Calculated properties

With PBEsol, we obtain for anatase (titanium(IV) oxide) (+2% biaxial strain in the (001) plane) a strain energy per atom of 7.971 meV/atom and a half-trace of the in-plane stress tensor (compression negative) of 5.846 GPa. Calculations on monoclinic Sb2SSeTe (space group C2/m, #12) (-1% biaxial strain in the (100) plane) with r²SCAN+D3(BJ) yield a strain energy per atom of 1.722 meV/atom and a half-trace of the in-plane stress tensor (compression negative) of -0.977 GPa. With rVV10, we obtain for monoclinic palladium diselenide (space group P21/c, #14) (-3% biaxial strain in the (010) plane) a strain energy per atom of 13.63 meV/atom and a half-trace of the in-plane stress tensor (compression negative) of -3.269 GPa. With EAM (force field), we obtain for tetragonal Fe3Co3Ni (space group I4mm, #107) (+2.4% biaxial strain in the (110) plane) a strain energy per atom of 1.558 meV/atom and a half-trace of the in-plane stress tensor (compression negative) of 0.227 GPa. With MACE-MPA-0 (machine-learned potential), we obtain for CuCr5Se8 (space group F-43m) (+2.4% biaxial strain in the (001) plane) a strain energy per atom of 5.488 meV/atom and a half-trace of the in-plane stress tensor (compression negative) of 1.714 GPa. With PET-OMAD-S (machine-learned potential), we obtain for trigonal ordered In0.5Ga0.5P (space group P3m1, #156) (-3% biaxial strain in the (0001) plane) a strain energy per atom of 19.99 meV/atom and a half-trace of the in-plane stress tensor (compression negative) of -4.868 GPa. With TM, we obtain for trigonal In3AlNAs3 (space group P3m1, #156) (+2.4% biaxial strain in the (0001) plane, other dimensions held) a strain energy per atom of 12.00 meV/atom and a half-trace of the in-plane stress tensor (compression negative) of 3.421 GPa. With SevenNet-0 (machine-learned potential), we obtain for trigonal Ga4AlBAs6 (space group P3m1, #156) (-1% biaxial strain in the (11-20) plane) a strain energy per atom of 1.567 meV/atom and a half-trace of the in-plane stress tensor (compression negative) of -1.170 GPa. Calculations on Mn5Co (space group P-62m) (+3% shear strain between [0001] and [11-20]) with MEAM (force field) yield a strain energy per atom of 1.075 meV/atom and a σ_shear of 0.949 GPa. Calculations on AgCd2GaS4 (space group Pmn21) (-4.5% biaxial strain in the (001) plane, other dimensions held) with MACE-MPA-0 (machine-learned potential) yield a strain energy per atom of 40.05 meV/atom and a half-trace of the in-plane stress tensor (compression negative) of -6.407 GPa. With r²SCAN, we obtain for tetragonal Fe5Pt4Ni (space group P4/mmm, #123) (+1.5% uniaxial strain along [001], other dimensions held) (remark: doubtful) a strain energy per atom of 2.792 meV/atom. With PBEsol, we obtain for tetragonal TiGeSe (space group P4/nmm, #129) (+1% uniaxial strain along [100]) a strain energy per atom of 0.838 meV/atom and a σ (uniaxial, tension positive) of 1.895 GPa. With PBEsol, we obtain for Ruddlesden-Popper Ba4Zr3S10 (space group I4/mmm, #139) (-3% uniaxial strain along [110]) a strain energy per atom of 6.215 meV/atom and a σ (uniaxial, tension positive) of -2.611 GPa. Calculations on SiC (space group P3m1) (-1% uniaxial strain along [1-100]) with PET-OMAD-S (machine-learned potential) yield a strain energy per atom of 1.402 meV/atom and a σ (uniaxial, tension positive) of -4.389 GPa. Calculations on L10 NbIr (-1% uniaxial strain along [001]) with PBEsol (remark: doubtful) yield a strain energy per atom of 1.731 meV/atom. With MACE-MPA-0 (machine-learned potential), we obtain for LN-type zinc metatitanate (+2.25% shear strain between [0001] and [1-100]) a strain energy per atom of 0.899 meV/atom and a σ_shear of 1.185 GPa.